First-principles data

SOGGA run on Pb₃CdSn₃Te₇ [P1, No. 1], neutral Cd-on-Te antisite defect (Cd_{Te}) (site 4 of 7), cell size N_atoms = 28 finished: theoretical gap between filled and empty levels = 0.000 eV
HSE06 hybrid DFT run on X1-lutetium orthosilicate, Ce-on-Lu substitution (Ce_{Lu}) (site 2 of 2), substitution level 1/8 finished: theoretical gap between filled and empty levels = 3.572 eV, net spin moment of the cell = 1 μB, largest spin moment on one atom = 0.971 μB
optPBE-vdW run on In5SnSb3Te [P1], neutral Sb vacancy (site 1 of 3), 30-atom cell finished: theoretical gap between filled and empty levels = 0.000 eV
HSE06 hybrid DFT run on Ga4VO8 [C2/m] finished: theoretical gap between filled and empty levels = 3.203 eV, largest spin moment on one atom = 0.868 μB
r2SCAN meta-GGA run on K₃ReC₄N₄O₂ [P1̄, No. 2], neutral O-site vacancy (V_{O}), cell size N_atoms = 28 finished: theoretical gap between filled and empty levels = 0.925 eV
HSE06 hybrid DFT run on Pb₇SeTe₆ [I4/mmm, No. 139], neutral Pb-on-Te antisite defect (Pb_{Te}) (site 2 of 3), cell size N_atoms = 28 finished: theoretical gap between filled and empty levels = 0.000 eV
DFT (PBEsol) run on Sn₂Ge₆Se₃Te₅ [Pm, No. 6], Ga-on-Ge substitution (Ga_{Ge}) (site 3 of 6), doped with 8.33% gallium finished: theoretical gap between filled and empty levels = 0.000 eV
DD-r2SCANH run on Mg₃Zn₄O₇ [C2, No. 5], N-on-O substitution (N_{O}) (site 3 of 4), substitution level 1/14 finished: theoretical gap between filled and empty levels = 3.604 eV, net spin moment of the cell = 1 μB, largest spin moment on one atom = 0.696 μB
DFT (PBEsol) run on SnSi₆C₇ [R3, No. 146], neutral Si-site vacancy (V_{Si}) (site 2 of 2), cell size N_atoms = 28 finished: theoretical gap between filled and empty levels = 0.203 eV
DFT (PBEsol) run on In₅AlAs₆ [R3, No. 146] finished: theoretical gap between filled and empty levels = 0.000 eV
vdW-DF-cx run on Sr3Cu2Zn2Sb4 [P-3m1], Cd substituting for Cu, 1 in 8 finished: theoretical gap between filled and empty levels = 0.000 eV
BEEF-vdW run on Hg₇STe₆ [I4̄m2, No. 119], Al-on-Hg substitution (Al_{Hg}) (site 4 of 4), substitution level 1/14 finished: theoretical gap between filled and empty levels = 0.000 eV
r2SCAN0 run on LiLa₂FeO₆ [R3̄, No. 148], Pt-on-Fe substitution (Pt_{Fe}), substitution level 1/4 (remark: not the ground state) finished: theoretical gap between filled and empty levels = 2.111 eV, net spin moment of the cell = 10 μB, largest spin moment on one atom = 2.854 μB
DFT (PBEsol) run on Sc₂CoSnO₆ [R3, No. 146] finished: theoretical gap between filled and empty levels = 0.309 eV
HSE06 hybrid DFT run on ordered Sn₀.₁₂₅Ge₀.₆₈₇₅Si₀.₁₈₇₅ [Pm, No. 6], Al-on-Ge substitution (Al_{Ge}) (site 1 of 11), doped with 4.55% aluminum finished: theoretical gap between filled and empty levels = 0.000 eV
HSEsol run on Nb3Al2C [P4132], Si substituting for C, 1 in 4 finished: theoretical gap between filled and empty levels = 0.000 eV
HSE06 hybrid DFT run on Ga₃Al₃As₂Sb₄ [P3m1, No. 156] finished: theoretical gap between filled and empty levels = 0.159 eV
DFT (PBEsol) run on Ga₆PAs₅ [Pm, No. 6], Sn-on-As substitution (Sn_{As}) (site 3 of 5), substitution level 1/10 finished: theoretical gap between filled and empty levels = 0.000 eV
HSE12s run on SnSi₂N₄ [Cc, No. 9], neutral Sn-site vacancy (V_{Sn}), cell size N_atoms = 28 finished: theoretical gap between filled and empty levels = 2.009 eV, net spin moment of the cell = 4 μB, largest spin moment on one atom = 0.620 μB
HSE06+D3(BJ) run on ZrSn2Se6 [P-3m1], neutral Sn-on-Zr antisite, 36-atom cell finished: theoretical gap between filled and empty levels = 0.121 eV
r2SCAN meta-GGA run on Ge₁₁Si [R3, No. 146] finished: theoretical gap between filled and empty levels = 0.189 eV
SOGGA run on Sb2Se [P-3m1] finished: theoretical gap between filled and empty levels = 0.000 eV
HSE06 hybrid DFT run on In₃Ga₂AsSb₄ [C2, No. 5], Si-on-Ga substitution (Si_{Ga}) (site 2 of 2), substitution level 1/6 finished: theoretical gap between filled and empty levels = 0.000 eV
DFT-LDA run on ordered CdSe₀.₆₂₅Te₀.₃₇₅ [Pm, No. 6], Cl-on-Se substitution (Cl_{Se}) (site 1 of 5), substitution level 1/10 finished: theoretical gap between filled and empty levels = 0.000 eV
HSE06+D3(BJ) run on NbOBrI₂ [C2, No. 5], neutral I-site vacancy (V_{I}) (site 1 of 2), cell size N_atoms = 30 finished: theoretical gap between filled and empty levels = 1.036 eV, net spin moment of the cell = 1 μB
HSE06 hybrid DFT run on TaNb2P3 [Cm], neutral Nb-on-Ta antisite (site 2 of 2), 48-atom cell finished: theoretical gap between filled and empty levels = 0.000 eV
DFT (PBEsol) run on HgZnTe2 [P3m1], Sb substituting for Te (next to 4 Hg), 1 in 16 finished: theoretical gap between filled and empty levels = 0.000 eV
optPBE-vdW run on SbTe [P3̄m1, No. 164], Ga-on-Sb substitution (Ga_{Sb}) (site 2 of 3), doped with 5.56% gallium finished: theoretical gap between filled and empty levels = 0.000 eV
r2SCAN0 run on Rb₂ScInCl₆ [R3̄, No. 148], neutral Cl interstitial (Clᵢ), cell size N_atoms = 30 finished: theoretical gap between filled and empty levels = 2.395 eV, net spin moment of the cell = 1 μB, largest spin moment on one atom = 0.302 μB
r2SCAN meta-GGA run on In₂Ga₄As₅Sb [Pm, No. 6], neutral As-site vacancy (V_{As}) (site 2 of 5), cell size N_atoms = 48 finished: theoretical gap between filled and empty levels = 0.000 eV
PBE0-1/3 run on LuAlB2O6 [R-3], N substituting for O, 1 in 24 finished: theoretical gap between filled and empty levels = 5.222 eV, net spin moment of the cell = 1 μB, largest spin moment on one atom = 0.497 μB
HSE06 hybrid DFT run on MgLu₂TiO₆ [P2₁/c, No. 14], Fe-on-Ti substitution (Fe_{Ti}), substitution level 1/4 finished: theoretical gap between filled and empty levels = 2.239 eV, net spin moment of the cell = 4 μB, largest spin moment on one atom = 3.409 μB